Computed values

[PET-OMat-S (machine-learned potential)] Al3Mo2Zn9 [P-3m1], neutral Al on the Mo site, relative to the pure elements, supercell of 42 atoms: energy of formation = 2.12 eV
[BEEF-vdW] Ga2Hf5N3 [R-3m], neutral Ga vacancy defect, relative to the pure elements, supercell of 40 atoms (remark: doubtful: it includes the strain energy of another functional's geometry): energy of formation = 2.91 eV
[WC] AgPt3Sc4 [R-3m], neutral H at an interstitial site, relative to the pure elements, supercell of 32 atoms (remark: doubtful: it includes the strain energy of another functional's geometry): energy of formation = -0.28 eV
[DFT-r2SCAN] TaTe8Zr3 [R-3m], neutral Te vacancy defect (next to 3 Zr), relative to the pure elements, supercell of 24 atoms (remark: doubtful: it includes the strain energy of another functional's geometry): energy of formation = 3.10 eV
[PET-OMAD-S (machine-learned potential)] ordered HfTa0.5Nb1.5C3 [P-3m1], neutral Nb vacancy defect (site 2 of 2), relative to the pure elements, supercell of 48 atoms: energy of formation = 5.34 eV
[DFT-PBEsol] CrMg2Mn3S8 [R-3m], neutral Cr on the Mg site, relative to the pure elements, supercell of 28 atoms: energy of formation = 1.66 eV
[DFT-PBEsol] Ca2IrLaSr [P4/mmm], neutral Ca vacancy defect (site 2 of 2), relative to the pure elements, supercell of 30 atoms: energy of formation = 1.33 eV
[DFT-r2SCAN] BaBiO6Os [P312], neutral interstitial Bi, relative to the pure elements, supercell of 27 atoms (remark: doubtful): energy of formation = 1.07 eV
[r2SCAN-L] Au2Pt [I4/mmm], neutral interstitial Au, supercell size: 27 atoms, chemical potential limit: Pt-rich (remark: doubtful: it includes the strain energy of another functional's geometry): energy of formation = 6.70 eV
[DFT-HSE06] TaPd9Zn2 [P4/mmm], neutral Ta-on-Zn antisite, 48-atom cell, from the pure elements (remark: doubtful: it includes the strain energy of another functional's geometry): energy of formation = -1.64 eV
[SevenNet-0 (machine-learned potential)] Ba4LaSn3O12 [Im-3m], neutral Ba vacancy, 40-atom cell, from the pure elements: energy of formation = 8.38 eV
[PET-OMat-S (machine-learned potential)] In3Sc2 [P4/m], neutral In vacancy defect (next to 8 In and 4 Sc), supercell size: 30 atoms, chemical potential limit: Sc-rich: energy of formation = 0.19 eV
[rSCAN] elpasolite AlH6K2Li, neutral Li vacancy defect, relative to the pure elements, supercell of 40 atoms (remark: doubtful: it includes the strain energy of another functional's geometry): energy of formation = 3.00 eV
[DFT-PBEsol] CoRhSi2Sr [I-4m2], neutral Co vacancy defect, relative to the pure elements, supercell of 25 atoms: energy of formation = 1.98 eV
[DFT-r2SCAN] ordered LaCoGe0.5Si0.5 [P4mm], neutral interstitial Si, relative to the pure elements, supercell of 24 atoms (remark: doubtful): energy of formation = 1.08 eV
[PET-OMat-S (machine-learned potential)] ordered InP0.4Sb0.6 [Cm], neutral P vacancy defect (site 1 of 2), relative to the pure elements, supercell of 40 atoms: energy of formation = 1.65 eV
[DFT-PBEsol] TaSi2C3 [I-4m2], neutral Si vacancy, 30-atom cell, from the pure elements: energy of formation = 3.88 eV
[DFT-HSE06] AsBa2F2SbZn2 [P4mm], neutral Zn vacancy defect, relative to the pure elements, supercell of 32 atoms (remark: doubtful: it includes the strain energy of another functional's geometry): energy of formation = 1.84 eV
[r2SCAN+SOC] In5PtZr [P4/mmm], neutral In vacancy defect (11-fold site), relative to the pure elements, supercell of 28 atoms (remark: doubtful: it includes the strain energy of another functional's geometry): energy of formation = 0.22 eV
[DFT-PBEsol] Sc6Au5Ga [C2/m], neutral Au vacancy (12-fold site), 36-atom cell, from the pure elements: energy of formation = 2.12 eV
[vdW-DF2] ordered MoSe1.25Te0.75 [Pm], neutral Te vacancy defect (site 2 of 3), relative to the pure elements, supercell of 24 atoms (remark: doubtful: it includes the strain energy of another functional's geometry): energy of formation = 0.95 eV
[DFT-HSE06] Pd13In3 [Amm2], neutral Pd vacancy (site 4 of 7), 32-atom cell, Pd-rich (remark: doubtful: it includes the strain energy of another functional's geometry): energy of formation = 1.44 eV
[DFT-HSE06] CFeHfRu2 [P4/mmm], neutral Fe vacancy defect, relative to the pure elements, supercell of 30 atoms (remark: doubtful: it includes the strain energy of another functional's geometry): energy of formation = -4.32 eV
[r2SCAN+SOC] ZrTaC2 [R-3m], neutral Ta vacancy, 32-atom cell, from the pure elements: energy of formation = 5.81 eV